rVV10 run on Hf3Te5Se (R3, no. 146) (remark: without LO-TO splitting) finished: top zone-centre optical mode = 181 cm-1
DFT-r2SCAN run on Ag2SiSe3 (P21/c, no. 14), uniaxial strain ε = -1.2% along [010] finished: strain energy = 0.439 meV/atom, uniaxial stress (+ tensile, − compressive) = -0.486 GPa
RPA@r²SCAN run on TiGeO4 (I-4m2, no. 119) finished: ΔE_f = -2.47 eV per atom
GFN1-xTB (tight binding) run on rock-salt InP (Fm-3m), -0.5% biaxial strain in the (110) plane finished: strain energy = 0.516 meV/atom, mean in-plane stress σ_∥ (positive = tensile) = -0.925 GPa